Computed values

diamond cubic Si (No. 227), O(i)-In(Si), charge 0, spin 1/2, about Cs symmetry, nucleus: Si with 4 Si at 2.35 to 2.36 Å, 5.82 Å from the atom with the most spin; PBEsol on HSE06 geometries; atomic spin population (Voronoi partitioning) 0.040 electrons